{"formula": "Ru(0001)-(2×2) with 0.25 ML of O in hcp sites", "case": "Si atom (bonded to 3 O and C) of intact adsorbed (3-aminopropyl)triethoxysilane, coverage 0.57 per nm²", "xc": "RPBE ΔSCF on r2SCAN+rVV10 geometries", "remark": "its lab check passed, but had no case like this", "BE(Si 2p3/2) relative to the Fermi edge with single-line experimental calibration [eV]": 102.32}
{"formula": "Si(100)-(2×1), with one H on each dimer atom", "case": "etch step (*Si)2(*SiH)Si• + FNO(g) → (*Si)2(*SiH)SiF + NO(g) (the dangling bond taking F from FNO), 1.18 nm² cell", "xc": "HSE06-D3(BJ)//r2SCAN+rVV10 with a ωB97M-V cluster correction", "remark": "not checked against measurements; other bonds change too", "reaction energy from separated reactants to separated products [eV]": -3.26, "reaction energy before product desorption (relative to isolated reactants) [eV]": -4.76, "desorption energy E_des of the volatile product [eV]": 1.50}